{"formula": "Ti2Nb2CN3", "sg": "C2/m", "case": "(010) surface, 6.1 Å film", "xc": "DFT-r2SCAN", "density of states within about 0.2 eV of the Fermi level [states/eV per atom]": 0.445}
{"formula": "TaV2N", "sg": "C2/m, no. 12", "case": "(001) face, 11.2-Å-thick slab", "xc": "DFT-r2SCAN", "remark": "doubtful", "density of states within about 0.2 eV of the Fermi level [states/eV per atom]": 0.605, "spin polarisation near the Fermi level [%]": -4.29, "largest spin moment on one atom [μB]": 2.190}
{"formula": "In3Sb2", "sg": "P-3m1", "case": "(10-10) surface, 17.0 Å film", "xc": "DFT-PBEsol", "density of states within about 0.2 eV of the Fermi level [states/eV per atom]": 0.305}
{"formula": "MgPtPd4", "sg": "Cmmm, no. 65", "case": "(010) face, 5.8-Å-thick slab", "xc": "DFT-HSE06", "density of states within about 0.2 eV of the Fermi level [states/eV per atom]": 0.728}